Calculated properties

DFT (r2SCAN) run on interstitial Ag in amorphous Al₂O₃, net charge +1, mean of per-cell minimum-energy sites (remark: this method missed its lab check; a learned potential made the glass) finished: separation of the silver atom from its closest neighbor = 2.29 Å
DFT (r2SCAN) run on ZnS (space group F-43m, #216), interstitial Ag at the perfect screw dislocation, Burgers vector 1/2⟨110⟩, line along ⟨110⟩, core structure: shuffle set, in the middle of a six-membered ring, one defect per 15.2 Å of line finished: nearest-neighbor distance of Ag at the dislocation core, charge state +1 = 2.34 Å, q_Löwdin(Ag) at the dislocation core, defect charge q = +1 = 0.41 e, distance from the dislocation core center to the most stable site, q = +1 = 2.0 Å, excess Voronoi volume of its most stable site in the clean dislocation core, for charge state +1 = 0.6 %